DFT results

CuZr (Cm), -4.5% uniaxial strain along [001]
functional: DFT-r2SCAN
D(E) averaged from about 0.2 eV below to about 0.2 eV above E_F: 0.896 states/eV per atom
ΔE vs. the undeformed cell: 8.045 meV per atom
uniaxial stress σ (positive in tension): -3.215 GPa

AuCuY₄Zn₂ (No. 25)
functional: SOGGA
D(E) averaged from about 0.2 eV below to about 0.2 eV above E_F: 0.749 states/eV per atom

AuFe₂NW (No. 123)
functional: mBEEF
remark: not the ground state
D(E) averaged from about 0.2 eV below to about 0.2 eV above E_F: 0.596 states/eV per atom
spin polarisation near the Fermi level: -53.28 %
max. atomic spin moment m_s: 2.688 μ_B

MnOsSi₂ (No. 4), under 6 GPa pressure
functional: DFT-r2SCAN
D(E) averaged from about 0.2 eV below to about 0.2 eV above E_F: 0.617 states/eV per atom
spin polarisation near the Fermi level: 10.90 %
max. atomic spin moment m_s: 2.079 μ_B